Computed values

formula & symmetry & case & method & remark & result \\
\hline
LuCd & - & (110) film, roughly 13 Å in thickness, outermost Cd sites occupied by Pd & GGA-PBEsol & - & average distance from each atom to its closest neighbor 2.943 Å; vertical distance between the top and bottom atoms 10.06 Å; distance from a substituent to the closest unsubstituted atom of the slab 2.718 Å \\
HfZr$_2$MoN$_4$ & No. 156 & neutral point defect N$_{i}$, 32-atom supercell, elemental reference states & GGA-PBEsol & - & E$_{form}$ 1.80 eV \\
Pt5AgZn6 & Cmmm & (010) surface, 12.0 Å film & r2SCAN+SOC & doubtful: it includes the strain energy of another functional's geometry & surface energy per unit area 1.70 J m-2 \\
HfTiS2Se2 & - & Ta substituting for Hf in a sheet, 1 in 6 & HSE & doubtful: a missing or small moment may come from starting with too little spin, or none & calculated widest gap in the density of states around E$_F$ 0.754 eV; calculated E$_{LUMO}$ − E$_{HOMO}$ 0.000 eV \\